DFT results

The (11-20) face of Ga2In3P2Sb3 (R3m) (d_slab = 8.6 Å) was studied in DFT-PBEsol, where its calculated E_gap equals 0.8 eV. The (100) face of AsGaMg (C2) (d_slab = 7.4 Å) was studied in DFT-r2SCAN, where its calculated E_gap equals 0.3 eV. A freestanding sheet of Ge2SSb4Te7 (Pm) (2L) was studied in HSE12s+SOC, where its calculated E_gap equals 0.0 eV. A thin (110)-oriented layer of Ir8Ru (≈12-Å-thick layer, film plane {100} in the underlying cubic frame, outermost Ir exchanged for Co) was studied in DFT-r2SCAN, where its calculated E_gap equals 0.0 eV. Within DFT-HSE06, C4Hf2N4TiZr5 (C2/m) is found to have a calculated E_gap of 0.0 eV. Within BEEF-vdW, the (101) face of Ca5SrZn4 (P4/mmm) (d_slab = 10.8 Å) is found to have a calculated E_gap of 0.0 eV. Ti6Bi2P (P-62m) was studied in r2SCAN+D3(BJ), where its calculated E_gap equals 0.0 eV. A (100) film of InGa3 (about 8 Å thick ({110} on the underlying tetragonal axes)) was studied in HISS, where its calculated E_gap equals 0.0 eV. Within HSE12s, PdTeSe (P21/m) is found to have a calculated E_gap of 0.0 eV. Within HSEsol, the (11-20) surface of ZnNbF6 (P312) (7.5 Å film) is found to have a calculated E_gap of 0.0 eV. BaPPt2 (Fddd) was studied in DFT (LDA), where its calculated E_gap equals 0.0 eV. CuCd2GaTe2S2 (C2) was studied in DFT-HSE06, where its calculated E_gap equals 1.5 eV.